compound; symmetry; system; functional; remark; result
cubic Mo1 Nb1; Pm-3m; -; r²SCAN; -; "lattice constant a 3.219 Å; density 9.398 g/cm³; mean distance to the nearest neighbour 2.788 Å; shortest distance between two atoms 2.788 Å"
trigonal Ga1 Ge1 In1 Te3; P3m1; -; PBEsol; -; "lattice constant a 4.254 Å; lattice constant c 10.15 Å"
monoclinic S2 Si1; P21/c; -; r²SCAN+D3(BJ); -; "lattice constant a 6.192 Å; lattice constant b 7.800 Å; lattice constant c 5.840 Å; β of the conventional cell 103.9 °"
A15 V3Pd; Pm-3n; Cd substitutional on Pd (Cd_Pd), 1 in every 8 substituted; r²SCAN; -; "lattice constant a 4.796 Å; mean distance from the doped site to its 12 nearest neighbours 2.721 Å; change in volume per atom 0.955 %"
tetragonal Ag1 La1 Mo2 O8; I-4; -; HSE06; -; "lattice constant a 5.391 Å; lattice constant c 11.70 Å"
hexagonal Ca3 In1 N3; P63/m; -; r²SCAN; -; "lattice constant a 7.420 Å; lattice constant c 5.046 Å"
orthorhombic Ag2 Co1 F7 Sc1; Imma; O substitutional on F (O_F) (next to 1 Sc), 1 in every 28 substituted; r²SCAN; not the ground state; "lattice constant a 7.444 Å; lattice constant b 10.54 Å; lattice constant c 7.768 Å; mean distance from the doped site to its nearest neighbour 1.954 Å"
tetragonal P1 Ru2 Si1 Sr1; I4mm; -; r²SCAN; -; "lattice constant a 4.141 Å; lattice constant c 10.51 Å; density 6.430 g/cm³; mean distance to the nearest neighbour 2.524 Å; shortest distance between two atoms 2.321 Å"
rhombohedral Au2 Cu1 Ga1 Sc4; R-3m; -; r²SCAN; -; "lattice constant a 4.730 Å; lattice constant c 23.18 Å; density 7.842 g/cm³; mean distance to the nearest neighbour 2.860 Å; shortest distance between two atoms 2.849 Å"
tetragonal La2 Pb1 Pd2; P4/mbm; Ni substitutional on Pd (Ni_Pd), 1 in every 12 substituted; r²SCAN; -; "lattice constant a 8.014 Å; lattice constant c 3.912 Å; mean distance from the doped site to its 9 nearest neighbours 3.023 Å; change in volume per atom -0.719 %"
monoclinic Ba2 Cu3 S6 V1; C2/c; -; r²SCAN; -; "lattice constant a 15.15 Å; lattice constant b 8.958 Å; lattice constant c 10.64 Å; β of the conventional cell 133.1 °"
monoclinic Si8 Ti3 V1; C2; Ga substitutional on Si (Ga_Si) (site 5 of 6), 1 in every 24 substituted; r²SCAN; -; "lattice constant a 3.502 Å; lattice constant b 13.32 Å; lattice constant c 7.131 Å; mean distance from the doped site to its 8 nearest neighbours 2.623 Å; change in volume per atom 0.352 %"
tetragonal O3 W1; P-421m; -; PBEsol; -; "lattice constant a 7.599 Å; lattice constant c 3.866 Å"
orthorhombic Mg2 S4 Se1 Zn3; Imm2; -; HSE06; -; "lattice constant a 3.932 Å; lattice constant b 3.944 Å; lattice constant c 27.96 Å; density 3.462 g/cm³; mean distance to the nearest neighbour 2.392 Å; shortest distance between two atoms 2.366 Å"
Hf6NiTe2; P31m; -; r²SCAN; -; "lattice constant a 7.604 Å; lattice constant c 3.665 Å"
orthorhombic As2 In3 Sb1; Pmm2; Se substitutional on As (Se_As) (site 2 of 3), 12.5% Se doping; r²SCAN; -; "lattice constant a 4.449 Å; lattice constant b 13.41 Å; lattice constant c 6.260 Å; mean distance from the doped site to its 4 nearest neighbours 2.782 Å; change in volume per atom 1.472 %"
triclinic Ag1 F12 Nb2; P-1; -; r²SCAN+D3(BJ); -; "lattice constant a 5.035 Å; lattice constant b 5.464 Å; lattice constant c 8.890 Å; density 4.035 g/cm³; mean distance to the nearest neighbour 1.918 Å; mean spacing of the layers 8.616 Å"
triclinic Rb1 S2 Sb1; P-1; As substitutional on S (As_S) (site 4 of 4), 1 in every 16 substituted; HSE06; -; "lattice constant a 6.728 Å; lattice constant b 6.669 Å; lattice constant c 12.15 Å; mean distance from the doped site to its nearest neighbour 2.626 Å; change in volume per atom 1.718 %"
trigonal Co1 Ru1; P3m1; Mn substitutional on Co (Mn_Co) (site 1 of 5), 6.67% Mn doping; PBEsol; doubtful; "lattice constant a 2.617 Å; lattice constant c 20.20 Å; mean distance from the doped site to its 12 nearest neighbours 2.544 Å; change in volume per atom 0.168 %"
trigonal Al1 In3 N4; P3m1; -; r²SCAN; -; "lattice constant a 3.435 Å; lattice constant c 22.34 Å"
Ti2GaC MAX phase; -; As substitutional on Ga (As_Ga), 1 in every 8 substituted; PBEsol; -; "lattice constant a 3.050 Å; lattice constant c 13.17 Å; mean distance from the doped site to its 12 nearest neighbours 2.906 Å; change in volume per atom -0.575 %"
orthorhombic Eu2 I2 O1; Ibam; S substitutional on O (S_O), 1 in every 6 substituted; PBEsol; -; "lattice constant a 7.455 Å; lattice constant b 12.36 Å; lattice constant c 6.477 Å; mean distance from the doped site to its 4 nearest neighbours 2.727 Å; change in volume per atom 4.283 %"
InGa2As3; P-4m2; Si substituting for Ga (site 2 of 3), 1 in 8; r²SCAN; -; "lattice constant a 4.128 Å; lattice constant c 17.34 Å; mean distance from the doped site to its 4 nearest neighbours 2.411 Å; change in volume per atom 0.202 %"
trigonal B6 Nb1 Ta2; P-31m; Zr substitutional on Ta (Zr_Ta), 1 in every 6 substituted; r²SCAN; -; "lattice constant a 5.371 Å; lattice constant c 3.339 Å; mean distance from the doped site to its 12 nearest neighbours 2.461 Å; change in volume per atom 1.250 %"